Computed values

Compound  Theory  Remark  log10 of the forward rate constant in s⁻¹ at 200 °C  log10 of the forward rate constant in s⁻¹ at 300 °C  log10 of the forward rate constant in s⁻¹ at 400 °C  log10 of the site-normalized backward rate constant in s⁻¹ at unit coverages, 300 °C
surface reaction CCHCHCHCC_ads → CCCHCHCC_ads + H_ads on single-crystal Rh(100)  harmonic transition-state theory on optB88-vdW//rev-vdW-DF2  the same calculation in rev-vdW-DF2 missed its lab check on barriers  7.1  8.1  8.8  6.8